Calculated properties

Mo5Se8Te2, neutral Te on the Se site (site 4 of 8) in a sheet, 30-site supercell
functional: LDA
remark: doubtful
E_vac − E_VBM: 5.27 eV

BaSrPBr(11-20) [R3m, no. 160], 6.8-Å-thick slab
functional: MS0
E_vac − E_VBM: 3.02 eV

CsK2At3 [P-3m1], (10-10) surface, 9.0 Å film
functional: PBEsol
E_vac − E_VBM: 4.53 eV

CdZn3Se2Te2 [R3m], (11-20) surface, 4.2 Å film
functional: HSE06
E_vac − E_VBM: 6.15 eV

GaAl2As3(100) [Pmn21, no. 31], 8.0-Å-thick slab
functional: HSE06
E_vac − E_VBM: 5.71 eV

Hf4ZrS4Se6 [Cm], sheet, 1 layer
functional: r²SCAN+D3(BJ)
E_vac − E_VBM: 6.10 eV

SrO2(010) [Immm, no. 71], 10.9-Å-thick slab
functional: PBEsol+D3(BJ)
E_vac − E_VBM: 3.64 eV

MnSb2O6(11-20) [P-31m, no. 162], 7.8-Å-thick slab
functional: HSE12s
E_vac − E_VBM: 7.67 eV

HgZn4S3Te2(11-20) [R3m, no. 160], 8.1-Å-thick slab
functional: PBEsol
E_vac − E_VBM: 5.54 eV

TiSn2S6, sheet
functional: rev-vdW-DF2
E_vac − E_VBM: 6.92 eV

In5NP3As(11-20) [R3m, no. 160], 4.1-Å-thick slab
functional: WC
E_vac − E_VBM: 5.29 eV

RbTiSe2(001) [C2/c, no. 15], 5.5-Å-thick slab
functional: HSE06
E_vac − E_VBM: 5.29 eV